Computed values

Formula, Space group, Theory, Result
MnO6PtSr, P312, DFT (r2SCAN), field gradient Vzz (Sr) -3.43 ×10²¹ V/m²; field gradient's asymmetry (Sr) 0.00; quadrupole coupling size (Sr) 25.3 MHz; highest NQR line (Sr) 4.22 MHz; field gradient Vzz (Mn) 0.67 ×10²¹ V/m²; field gradient's asymmetry (Mn) 0.00
LaNRu2Si2, I4/mmm, DFT (r2SCAN), unscreened plasma energy of free electrons 2.71 eV; lowest plasmon 17.30 eV; sunlight absorbed by an opaque piece 53 %; daylight through a 10 nm film 32 %; width of hyperbolic range 0.00 eV; mean interband ε2 from 800 to 2500 nm 25
Au5Cu, Cmmm, DFT (r2SCAN), mean interband ε2 from 800 to 2500 nm 11
Bi2CoFeO6, P4mm, r2SCAN+U, density 7.91 g/cm³
CoO6SbSr2, I4/mmm, r2SCAN+U, volume 12.4 Å³/atom
Ba3CrO5, I4/mcm, r2SCAN+U shifted to the HSE06 gap, onset of direct absorption at 1 per μm 3.25 eV; computed onset above band gap 0.04 eV; onset of direct absorption at 10 per μm 4.01 eV; direct absorption at 589 nm 0.00 per μm; efficiency of an ideal solar cell 0.5 μm thick by direct absorption 2.1 %
Ge3La2Rh4, Cmce, DFT (r2SCAN), absorption of a small sphere in water (400 to 700 nm) 14 μm²/μm³; absorption of a small sphere in water (700 to 1350 nm) 5.4 μm²/μm³
Cl6CuKPu, P-1, r2SCAN+U+rVV10, formation energy -1.79 eV/atom
Ru4ScTi3, Pmmm, DFT (r2SCAN), formation energy -0.79 eV/atom
Y3CuS2, Immm, DFT (r2SCAN), absorption of a small sphere in water (400 to 700 nm) 23 μm²/μm³; absorption of a small sphere in water (700 to 1350 nm) 10 μm²/μm³
C10H6N2O2, P-1, r2SCAN + SOC, valence spin splitting 0.00 meV; valence spin splitting coefficient α 0.00 eV Å; conduction spin splitting 0.00 meV; conduction spin splitting coefficient α 0.00 eV Å
TiVW, Imma, DFT (r2SCAN), volume 15.9 Å³/atom
Al3Cs2F12Na, R-3m, DFT (r2SCAN), electron effective mass 0.50 m_e
PbSr4Te5, I4/mmm, r2SCAN+rVV10, electron effective mass 0.22 m_e
SrYSi2, Amm2, DFT (r2SCAN), states at the Fermi level per eV per atom of its element (Sr 4d) 0.46; states at the Fermi level per eV per atom of its element (Y 4d) 0.80; states at the Fermi level per eV per atom of its element (Si 3p) 0.16
dicesium dimolybdate (Cs2Mo2O7), C2/m, r2SCAN+rVV10 shifted to the HSE06 gap, onset of direct absorption at 1 per μm 5.28 eV; computed onset above band gap 0.13 eV; onset of direct absorption at 10 per μm 5.38 eV; direct absorption at 589 nm 0.00 per μm; efficiency of an ideal solar cell 0.5 μm thick by direct absorption 0.0 %